Calculated properties

With r2SCAN, we obtain for Cl substituting for Si at the coincidence interface of tetragonal MoSi2(110) with N-terminated TiN(111) (most stable site, one solute atom per 0.71 nm², matched at 4:9 surface cells, rotated by 0.1°, TiN strained by 0.9% and 0.6%) (remark: an idealized interface, with no sites tried inside the TiN) a nearest Mo neighbor distance of the Cl solute of 2.67 angstrom, a nearest Si neighbor distance of the Cl solute of 2.73 angstrom, a nearest N neighbor distance of the Cl solute of 2.92 angstrom, a Bader charge on the Cl solute atom of -0.59 e and a chlorine solute atomic volume from Voronoi analysis of 19.0 Å3.

Calculations on Cl at the coincidence boundary between Mo (110) and 3C-SiC (111) terminated by Si (lowest-energy site, one solute atom per 0.84 nm², 6:5 surface unit cell match, twist angle 19.5°, SiC strain 2.3% and 0.2%) with r2SCAN (remark: an idealized interface, with no sites tried inside the SiC) yield a nearest Mo neighbor distance of the Cl solute of 2.43 angstrom, a nearest Si neighbor distance of the Cl solute of 2.84 angstrom, a nearest C neighbor distance of the Cl solute of 3.11 angstrom, a Bader charge on the Cl solute atom of -0.76 e, an atomic magnetic moment of the Cl solute, Hirshfeld partitioning of 0.00 μB and a chlorine solute atomic volume from Voronoi analysis of 17.2 Å3.

Calculations on Cl segregated at the Σ9 (221)[1-10] symmetric tilt grain boundary in bcc Mo (ground-state solute position, one solute per 0.89 nm² of boundary) with r2SCAN yield a nearest Mo neighbor distance of the Cl solute of 2.41 angstrom, a Bader charge on the Cl solute atom of -0.93 e and a chlorine solute atomic volume from Voronoi analysis of 14.6 Å3.